Simulation summary

Crystal  Space group  Case  Method  Result
zirconium diselenide (ZrSe$_2$)  P$\bar{3}$m1  -  perturbation theory (r2SCAN)  clamped-ion permittivity ε$_∞$ used for AMSET transport calculations 10.6
W$_6$Mo  R$\bar{3}$  (11$\bar{2}$0)-oriented surface  r2SCAN  work function 4.37 eV
manganese orthotellurate (Mn$_3$TeO$_6$)  R$\bar{3}$  (21$\bar{3}$1)-oriented surface  r2SCAN  surface energy γ 0.62 J m⁻²
KSrNb2O6F  Ima2  -  r2SCAN  magnetic moment 0.00 Bohr magnetons per atom
calcium-ferrite-type CaGa$_2$O$_4$  -  -  Boltzmann equation in r2SCAN  wave-like tunneling fraction of the lattice thermal conductivity at 600 K from the Boltzmann transport equation with r2SCAN 23.30 %; ratio of maximum to minimum directional lattice thermal conductivity at 600 K from the Boltzmann transport equation with the r2SCAN functional 1.55; r2SCAN BTE phonon thermal conductivity κ$_{ph}$ in the direction of poorest heat conduction at 600 K 3.43 W/m-K; mean fractional phonon linewidth at T = 600 K from r²SCAN Boltzmann transport calculations 4.87 %; isotropic average of the lattice thermal conductivity at 600 K at the r2SCAN level 4.08 W/m-K
GdTaB$_4$  Pbam  -  r2SCAN  computed bandgap energy 0.00 eV
CrIr$_3$  P$\bar{6}$m2  -  r2SCAN  shear modulus 159 GPa; E 402 GPa
HoFeCo  Imma  (211) surface  r2SCAN  work function 3.42 eV